Computed values

Within RPBE on rescaled r2SCAN geometries, P migration by the interstitial mechanism in Ta in Im-3m (remark: not checked against measurements) is found to have a migration barrier for diffusion in three dimensions (without zero-point energy) of 0.91 eV and a migration barrier for diffusion in three dimensions (with zero-point energy from r2SCAN) of 0.88 eV.